DFT results

[DFT (PBE)] tetragonal GaAl2 [I4/mmm], uniaxially strained by +1.6% along [100], zero transverse strain (remark: doubtful: the k-mesh, or the interpolation on it, may be too coarse): density of states N(E) averaged over approximately EF ± 0.2 eV = 0.356 states/eV per atom, average vF = 13.21 10⁵ m/s
[DFT (PBE)] monoclinic HfWN [Cm]: density of states N(E) averaged over approximately EF ± 0.2 eV = 0.326 states/eV per atom
[DFT (PBE)] hexagonal BaSb2 [P6/mmm]: density of states N(E) averaged over approximately EF ± 0.2 eV = 0.576 states/eV per atom, average vF = 4.526 10⁵ m/s
[WC] HfTaSe2Te2, 2D form: density of states N(E) averaged over approximately EF ± 0.2 eV = 0.454 states/eV per atom
[DFT-LDA] tetragonal bismuth antimonate [P-4m2], pressurized to 5 GPa: density of states N(E) averaged over approximately EF ± 0.2 eV = 0.215 states/eV per atom
[RPBE] Ag2I3 [R-3c]: density of states N(E) averaged over approximately EF ± 0.2 eV = 1.137 states/eV per atom
[optB86b-vdW] hexagonal Fe3Sn [P63/mmc], lattice parameters set to Fe3Ge values: density of states N(E) averaged over approximately EF ± 0.2 eV = 0.725 states/eV per atom, spin polarization near the Fermi level = -34.31 %, maximum local spin moment = 1.993 μ_B [experimental value: unstrained Fe3Sn (D0_19, P63/mmc): ordered moment 2.27 μB (for Fe, 77 K)]
[DFT (PBE)] TiSeTe, 2D form: density of states N(E) averaged over approximately EF ± 0.2 eV = 0.429 states/eV per atom, average in-plane Young's modulus of the sheet = 47.23 N/m
[DFT (PBE)] tetragonal thulium nickel borocarbide [I4/mmm], applied [001]–[100] shear of +1.5%: density of states N(E) averaged over approximately EF ± 0.2 eV = 1.359 states/eV per atom, spin polarization near the Fermi level = -78.08 %, maximum local spin moment = 1.422 μ_B, strain energy Es = 0.464 meV/atom, τ_shear = 0.926 GPa
[optB88-vdW] monoclinic Ti4Si3Ge [P2/m], ε_biax = +2.4% in the (001) plane: density of states N(E) averaged over approximately EF ± 0.2 eV = 0.524 states/eV per atom
[DFT (PBEsol)] rhombohedral Hf2Nb3N5 [R-3m], lattice parameters set to Hf2Zr3N5 values (remark: doubtful): density of states N(E) averaged over approximately EF ± 0.2 eV = 0.421 states/eV per atom
[r2SCAN meta-GGA] hexagonal TiCrP [P-62m], pressurized to 15 GPa: density of states N(E) averaged over approximately EF ± 0.2 eV = 0.446 states/eV per atom
[revTPSS] L12 Pt3Ga, +4.5% [001] uniaxial strain: density of states N(E) averaged over approximately EF ± 0.2 eV = 0.676 states/eV per atom, average vF = 3.476 10⁵ m/s, σ (uniaxial, tension positive) = 9.616 GPa
[DFT (PBEsol)] CoCu2 [I4/mmm], +1% biaxial strain in the (110) plane: density of states N(E) averaged over approximately EF ± 0.2 eV = 0.805 states/eV per atom, average vF = 3.600 10⁵ m/s, spin polarization near the Fermi level = -60.94 %, maximum local spin moment = 1.603 μ_B, strain energy Es = 0.670 meV/atom, average in-plane stress (σxx + σyy)/2 (tensile > 0) = 1.244 GPa
[DFT (PBEsol)] trigonal SbAlNP [P3m1], lattice parameters set to GaAlNP values: density of states N(E) averaged over approximately EF ± 0.2 eV = 0.201 states/eV per atom
[DFT (PBEsol)] InTe [Fm-3m], at 2 GPa: density of states N(E) averaged over approximately EF ± 0.2 eV = 0.427 states/eV per atom